DFT results

| Formula | Case | Method | Remark | (+/−) level's depth below the conduction band minimum [eV] |
|---|---|---|---|---|
| substitutional F at the O site in amorphous InGaZnO4 quenched at 270 K/ps | O site coordinated by one Ga (1.87 Å), two Zn (2.03, 2.05 Å) and one In (2.26 Å) in the pristine host | DD-PBE0 | a learned potential made the glass; not checked against measurements; one site in one model; includes a lasting rearrangement of the glass | -0.08 |